Calculated properties

θ-Al2O3 in #12, nitrogen substitutional on oxygen, lowest-energy configuration for each charge state / HSE06 (remark: not checked against measurements) / relaxation volume of the defect with charge 0: 2.6 Å3
monoclinic HfO2, silver substitutional on hafnium, lowest-energy configuration for each charge state / HSE06 (remark: not checked against measurements) / Ω_rel for q = -3 with E_F at the valence-band maximum: 12.6 Å3 / relaxation volume at charge -3, Fermi level at the bottom of the conduction band: 12.4 Å3 / biaxial strain coefficient of the formation energy ((001) plane, tensile strain positive) in charge state -3, Fermi energy at the valence-band maximum: -330 meV/% / ∂E_form/∂ε for [100] uniaxial loading with free lateral relaxation, tensile strain positive, charge -3, Fermi energy at the VBM: -178 meV/%
Al3Y in #194, vacant aluminum site / r²SCAN / relaxation volume in a 96-site supercell: -2.2 Å3
4H-SiC, vacant carbon site complexed with a hydrogen interstitial, lowest-energy configuration for each charge state / DD-r2SCAN (remark: not checked against measurements) / Ω_rel for q = +1 with E_F at the valence-band maximum: 1.3 Å3 / relaxation volume at charge +1, Fermi level at the bottom of the conduction band: 1.8 Å3 / biaxial strain coefficient of the formation energy ((001) plane, tensile strain positive) in charge state +1, Fermi energy at the valence-band maximum: 31 meV/% / strain derivative of the defect formation energy for uniaxial stress along [100] (tensile strain positive), charge state +1, E_F at the VBM, minimum over defect orientations: -24 meV/% / upper limit over orientations of the formation energy vs. tensile strain slope, uniaxial stress along [100], charge +1, Fermi energy at the valence band edge: 85 meV/%
beta-Ga2O3 in C2/m, interstitial O, in its lowest form at each charge / DD-r2SCAN (remark: not checked against measurements) / relaxation volume of the defect with charge 0: 8.4 Å3 / formation energy sensitivity to equibiaxial tensile strain in the (001) plane for the defect with charge 0, ∂E_form/∂ε: -146 meV/% / strain derivative of the defect formation energy under uniaxial tension along [100], charge state 0: 5 meV/%
fluorite-type CoSi2, antimony substitutional on cobalt / PBEsol (remark: not checked against measurements) / relaxation volume: 20.7 Å3 / slope of the defect formation energy versus biaxial strain in the (001) plane (tensile positive): -196 meV/% / formation energy change per unit tensile strain under [100] uniaxial stress: -61 meV/%
bixbyite Y2O3, fluorine substitutional on oxygen, lowest-energy configuration for each charge state / r²SCAN (remark: not checked against measurements) / Ω_rel for q = +1 with E_F at the valence-band maximum: 1.0 Å3 / relaxation volume at charge +1, Fermi level at the bottom of the conduction band: 5.3 Å3 / lower bound over defect orientations of the formation energy change per unit tensile biaxial strain in the (001) plane, charge +1, Fermi level at VBM: -13 meV/% / max. slope of formation energy vs. (001) biaxial tensile strain across orientational variants of the defect, q = +1, E_F = VBM: -2 meV/% / strain derivative of the defect formation energy for uniaxial stress along [110] (tensile strain positive), charge state +1, E_F at the VBM, minimum over defect orientations: -6 meV/% / upper limit over orientations of the formation energy vs. tensile strain slope, uniaxial stress along [110], charge +1, Fermi energy at the valence band edge: 7 meV/%
m-ZrO2, carbon substitutional on oxygen complexed with a nitrogen substitutional on oxygen, lowest-energy configuration for each charge state / HSE06 (remark: not checked against measurements) / Ω_rel for q = +3 with E_F at the valence-band maximum: 5.5 Å3 / relaxation volume at charge +3, Fermi level at the bottom of the conduction band: 3.8 Å3 / biaxial strain coefficient of the formation energy ((001) plane, tensile strain positive) in charge state +3, Fermi energy at the valence-band maximum: -49 meV/% / ∂E_form/∂ε for [100] uniaxial loading with free lateral relaxation, tensile strain positive, charge +3, Fermi energy at the VBM: 36 meV/%